Computed values

atom of iodine bound to the silicon-terminated (10$\bar{1}$2) face of NbSi$_2$ already covered with 7.8 fluorine atoms per square nanometer, supercell area of 1.53 nm² | rev-vdW-DF2 (remark: the surface itself rearranges; the layer has a lower arrangement that the search missed) | shortest bond from adsorbate I to surface Si 2.58 Å | shortest bond from adsorbate I to surface Nb 3.01 Å